DFT results

A top Pd atom (originally bonded to 4 Cl) carrying 2 hfac (the surface has 2 Cl fewer) on α-PdCl₂ (110) (lateral cell area of 1.55 nm²) was studied in r²SCAN+rVV10 (remark: a state may be metastable), where its Bader partial charge on the palladium atom equals 0.89 e, its overall QTAIM (Bader) charge of the ligands equals -1.16 e, its outward displacement of the Pd atom equals 1.22 angstrom, its shortest surface bond of the Pd atom equals 2.28 angstrom and its number of remaining Pd–surface bonds equals 2.